According to r2SCAN meta-GGA, the Ti-Pt compound Ti3Pt (No. 223) (ε_biax = -2% in the (111) plane) has a minimum optical phonon frequency ω_min at the Γ point (imaginary modes negative) of 115.0 cm⁻¹.